DFT results

crystal  case  functional  remark  result
bare W(110)  ZrCl4 adsorbed on a full inhibitor layer of aniline (bound by aniline → C6H6N* + ½ H2; 2.0 per nm²), less one molecule per cell,, 1.48 nm² cell  transition-state theory on r2SCAN+rVV10  not checked against measurements; with estimated vibrations  Arrhenius activation energy E<sub>a</sub>,des for desorption of the intact molecule, T = 250 °C 3.73 eV; log10 of the prefactor of molecular desorption in s⁻¹ at 250 °C 17.7; log10 of the first-order rate constant for molecular desorption in s⁻¹ at 150 °C -26.8; log10 of the first-order rate constant for molecular desorption in s⁻¹ at 250 °C -18.2; log10 of the first-order rate constant for molecular desorption in s⁻¹ at 350 °C -12.5
a-HfO<sub>2</sub> slab with 6.7 surface OH per nm²  (cyclopentadienyl)tris(dimethylamido)hafnium adsorbed on a full inhibitor layer of trichloro(propyl)silane (bound by Si(nPr)Cl3 + H* → SiC3H7Cl2* + HCl; 2.5 per nm²), 1.19 nm² supercell  transition-state theory on r2SCAN+rVV10  not checked against measurements; one patch of a glass that a learned potential made; with estimated vibrations  Arrhenius activation energy E<sub>a</sub>,des for desorption of the intact molecule, T = 250 °C 0.67 eV; log10 of the prefactor of molecular desorption in s⁻¹ at 250 °C 19.1; log10 of the first-order rate constant for molecular desorption in s⁻¹ at 150 °C 11.1; log10 of the first-order rate constant for molecular desorption in s⁻¹ at 250 °C 12.6
amorphous SiO2 with 4.1 OH per nm²  (ethylcyclopentadienyl)(pyrrolyl)ruthenium adsorbed on a full inhibitor layer of bis(dimethylamino)dimethylsilane (bound by SiMe2(NMe2)2 + H* → SiC4H12N* + C2H7N; 2.1 per nm²), less one molecule per cell,, 1.45 nm² cell  transition-state theory on rev-vdW-DF2//r2SCAN+rVV10  not checked against measurements; one patch of a glass that a learned potential made; the reference layer relaxed to a lower form; the slab has a lower form; with estimated vibrations  Arrhenius activation energy E<sub>a</sub>,des for desorption of the intact molecule, T = 250 °C 0.90 eV; log10 of the first-order rate constant for molecular desorption in s⁻¹ at 150 °C 7.2; log10 of the first-order rate constant for molecular desorption in s⁻¹ at 250 °C 9.3; log10 of the first-order rate constant for molecular desorption in s⁻¹ at 350 °C 10.7
bare a-Al<sub>2</sub>O<sub>3</sub>  MoOCl4 adsorbed, 1.11 nm² supercell  transition-state theory on optB88-vdW//r2SCAN+rVV10  not checked against measurements; one patch of a glass that a learned potential made; the adsorbed molecule has a nearly broken bond  Arrhenius activation energy E<sub>a</sub>,des for desorption of the intact molecule, T = 250 °C 2.14 eV; log10 of the first-order rate constant for molecular desorption in s⁻¹ at 150 °C -7.9; log10 of the first-order rate constant for molecular desorption in s⁻¹ at 250 °C -3.0; log10 of the first-order rate constant for molecular desorption in s⁻¹ at 350 °C 0.3; log10 of the first-order rate constant for molecular desorption in s⁻¹ at 450 °C 2.7
amorphous Si<sub>3</sub>N<sub>4</sub> film surface with NH<sub>2</sub> and NH site densities of 4.3 and 4.3 nm⁻², respectively  hexamethyldisilazane adsorbed, 1.16 nm² supercell  transition-state theory on optB88-vdW//r2SCAN+rVV10  not checked against measurements; one patch of a glass that a learned potential made; the slab has a lower form  Arrhenius activation energy E<sub>a</sub>,des for desorption of the intact molecule, T = 250 °C 0.89 eV; log10 of the first-order rate constant for molecular desorption in s⁻¹ at 150 °C 7.6; log10 of the first-order rate constant for molecular desorption in s⁻¹ at 250 °C 9.7; log10 of the first-order rate constant for molecular desorption in s⁻¹ at 350 °C 11.0; log10 of the first-order rate constant for molecular desorption in s⁻¹ at 450 °C 12.0
clean Ru(0001) surface  (cyclopentadienyl)tris(dimethylamido)hafnium adsorbed on a full inhibitor layer of benzotriazole (bound by benzotriazole → C6H5N3*; 1.9 per nm²), less one molecule per cell,, 1.57 nm² supercell  transition-state theory on r2SCAN+rVV10  not checked against measurements; with estimated vibrations  Arrhenius activation energy E<sub>a</sub>,des for desorption of the intact molecule, T = 250 °C 1.84 eV; log10 of the prefactor of molecular desorption in s⁻¹ at 250 °C 23.9; log10 of the first-order rate constant for molecular desorption in s⁻¹ at 150 °C 2.0; log10 of the first-order rate constant for molecular desorption in s⁻¹ at 250 °C 6.2; log10 of the first-order rate constant for molecular desorption in s⁻¹ at 350 °C 9.0